DFT results

monoclinic iron palladium antimonide FePdSb4 (P21/c), (010)-oriented surface, d_slab = 12.7 Å by r2SCAN+rVV10 (remark: doubtful: it includes the strain energy of another functional's geometry) -> surface energy per unit area 0.79 J/m²
triclinic vanadium oxide VO2 (P-1), (010)-oriented surface, d_slab = 10.0 Å by r2SCAN meta-GGA -> work function φ 5.20 eV; vs experimental value: VO2 (P21/c): work function 4.81 eV
monoclinic scandium nickel boride Sc3Ni7B2 (C2/m), neutral Ni vacancy (V_{Ni}) (12-fold site), 36-atom host supercell by PBEsol+DMFT -> largest paramagnetic-state d-shell local moment at long times 0.090 Bohr magnetons, maximum instantaneous local moment of a d shell 1.040 Bohr magnetons
Rh3Ga4 (R-3m) by r2SCAN meta-GGA -> N(E) within ~0.4 eV of EF 0.413 states/eV per atom
Au2AgAl (P4/mmm) by AM05 (remark: doubtful: it includes the strain energy of another functional's geometry) -> formation energy from the elements -0.27 eV atom⁻¹
cubic chromium platinum boride Cr2Pt6B (Fm-3m), (111)-oriented surface, d_slab = 18.4 Å by GGA-PBEsol -> magnetic moment per atom 0.76 μB per atom
CoPd, (0001) film, about 8 Å thick ({111} on the underlying cubic axes), with Ag for the outermost Pd by rMS-RPBEl -> magnetic moment per atom 0.90 μB per atom
tetragonal W-Mo-Ga compound WMo2Ga (P42/mmc) by GGA-PBEsol -> second-order elastic constant C33 504.0 GPa, second-order elastic constant C44 110.0 GPa, maximum zone-centre vibrational frequency of the computational cell 295.4 1/cm, polycrystalline Poisson's ratio ν (Hill average) 0.279, aggregate compressional wave velocity VP 5.932 km s⁻¹, transverse sound velocity vt of the polycrystalline aggregate 3.283 km s⁻¹
InGa3PAs3 (Pmm2), Be substituting for Ga (next to 3 As and 1 P), 1 in 12 by r2SCAN meta-GGA (remark: doubtful) -> ΔE_sub 0.80 eV
tetragonal sodium magnesium aluminum selenide NaMg2AlSe4 (I-42m) by r2SCAN meta-GGA (remark: doubtful) -> harmonic average of the effective mass of holes over crystal directions 1.646 m₀
tetragonal niobium silicide Nb3Si2 (P4/mbm), Ir incorporated on the Nb sublattice (Ir_{Nb}) (6-fold site), 1 in every 18 substituted by r2SCAN meta-GGA -> cell parameter a 6.761 angstrom, c-axis lattice parameter 3.457 angstrom, average distance from the impurity site to the 6 nearest atoms 2.523 angstrom, per-atom volume change ΔV/V0 -0.503 %
tetragonal Nb-Zn-Sn compound Nb14ZnSn (P4/mmm), neutral Nb vacancy (V_{Nb}) (site 5 of 5), 32-atom host supercell, chemical potentials taken from the elemental phases by HSE06 hybrid DFT (remark: doubtful: it includes the strain energy of another functional's geometry) -> defect formation energy 2.70 eV
monoclinic In3Se2S (C2/m), neutral Se on the S site (Se_{S}), 36-atom host supercell, chemical potentials taken from the elemental phases by HSE06+D3(BJ) (remark: doubtful: it includes the strain energy of another functional's geometry) -> defect formation energy 0.14 eV
monoclinic ordered SrTe1.5Se1.5 (Cm) by B3LYP -> strong-absorption edge at α = 10 × 10⁴ cm⁻¹ 2.490 eV, spectral reflectance at 589 nm 33.71 %, n(589 nm) 3.769, 589 nm extinction coefficient 0.008, n(193 nm) 1.756, 193 nm extinction coefficient 1.750
trigonal Fe-Co-Pd compound FeCo3Pd2 (P-3m1), (11-20)-oriented surface, d_slab = 7.8 Å by MACE-MPA-0 (machine-learned potential) -> surface energy per unit area 1.80 J/m²
monoclinic niobium tin sulfide NbSn2S6 (C2/m), freestanding sheet, N = 2 layers by rVV10 -> N(E) within ~0.2 eV of EF 0.246 states/eV per atom